Crystal, Symmetry, Case, Functional, Result
Cs6PbS4, P63mc, -, r2SCAN+rVV10, second-order elastic constant C11 31.5 GPa; second-order elastic constant C12 20.0 GPa; second-order elastic constant C13 14.3 GPa; second-order elastic constant C33 14.4 GPa; second-order elastic constant C44 8.7 GPa
TiNbMnFe, P4mm, -, r²SCAN, magnetization M 0.00 μ_B/atom
MnSbO4, Cm, -, r2SCAN+U, average volume per atom 12.3 Å3/atom
CsLaZnSe3, Cmcm, -, r2SCAN+rVV10, energy separation between the two highest valence bands 0.00 eV
Ca3Pd2Sn3, C2/m, -, r²SCAN, EFG Vzz (Pd) 14.5 ×10²¹ V/m²; electric field gradient asymmetry η at the palladium nucleus 0.49; absolute value of eQV_zz/h at the palladium nucleus 232 MHz; position of the highest-frequency peak in the palladium NQR spectrum 66.7 MHz
Pd2P2O7, C2/m, -, r²SCAN, n-type DOS effective mass 2.4 mₑ; conduction band effective density of states Nc at room temperature 9.4e+19 per cm³; E_CB2 − E_CB1 0.63 eV; mh 4.8 mₑ; valence band DOS mass 7.6 mₑ; valence band effective density of states Nv at room temperature 5.3e+20 per cm³
Zn5Ga3, Cmmm, -, r²SCAN, "intraband plasma frequency 11.27 eV; rms band velocity at the Fermi level 16.3 ×10⁵ m/s; figure of merit ρ0λ 6.48 ×10⁻¹⁶ Ω m²; plasma frequency along the direction where it is lowest 10.88 eV; ωp,max 11.60 eV; electrical resistivity times electron mean free path (ρ·λ) for transport along the best axis 6.09 ×10⁻¹⁶ Ω m²"
RbNa2NpCl6, R3, -, r2SCAN+U, absolute local spin moment on Np including SOC 3.58 μ_B; total spin magnetic moment with spin-orbit coupling 3.88 μB per formula unit
NiPtGe2, P21/m, -, r²SCAN, NN Ni–Ge separation 2.33 Å; NN Pt–Ge separation 2.49 Å
CeUZn2Sb2O2, P4mm, -, r²SCAN, NN U–O separation 2.36 Å; NN Ce–O separation 2.41 Å; NN Zn–Sb separation 2.71 Å
Tl2AgCaCl5, Cmc2_1, -, r2SCAN+rVV10, mean Bader charge on thallium atoms 0.75 e; mean Bader charge on silver atoms 0.57 e; mean Bader charge on calcium atoms 1.60 e; mean Bader charge on chlorine atoms -0.73 e
Y2ZrRhPt2Zn3, Amm2, -, r²SCAN, product of resistivity and electron mean free path along the least favourable axis 27.6 ×10⁻¹⁶ Ω m²
EuMg(CO3)2, R-3, -, r²SCAN, magnetic moment on the europium atom 6.79 μ_B
LaFeHf2N4, Cmcm, -, HSE, computed band-gap energy 0.20 eV
Y2NiRuZn, Imm2, 99Ru Mössbauer spectrum, r²SCAN, Ru Mössbauer shift δ (w.r.t. Ru metal) 0.06 mm/s; Mössbauer quadrupole coupling of ruthenium -0.83 mm/s; EFG Vzz (Ru) -10.7 ×10²¹ V/m²; electric field gradient asymmetry η at the ruthenium nucleus 0.49
Sc2CoGe2, C2/m, -, r²SCAN, computed band-gap energy 0.00 eV